Computed values

We ran LDA on orthorhombic Cd2PbSeTe2 (space group No. 44) (P = 2 GPa) and found that its calculated direct band gap is 1.173 eV.

We ran SevenNet-l3i5 (machine-learned potential) on cubic Hf3N4 (space group No. 220) (+2.4% (001) biaxial strain) and found that its strain energy E_s is 5.524 meV/atom and its mean biaxial stress (tension positive) is 2.574 GPa.